Computed values

Co on C's site in 3C-SiC in F-43m (charge +2, 1 unpaired electron, Co relaxed off the site, like an interstitial beside a vacancy, no free-carrier scattering, 1e20 defects/cm³) was studied in PBEsol (partly with r2SCAN force constants) + T-matrix and Boltzmann transport (remark: the same calculation in r2SCAN missed its lab check on dopants that give free carriers; the defect's scattering is probably a little low; leaves out scattering by the defect's spin or reorientation; may not be converged in the phonon mesh; from a small supercell, whose images affect the defect strongly; the force constants are rough; sensitive to a small gap between the defect's levels), where its lattice thermal conductivity at 300 K (free paths limited by boundaries to 20 nm) equals 24.8 W/(m K), its lattice thermal conductivity at 300 K (free paths limited by boundaries to 100 nm) equals 44.9 W/(m K) and its lattice thermal conductivity at 300 K (free paths limited by boundaries to 1000 nm) equals 65.9 W/(m K).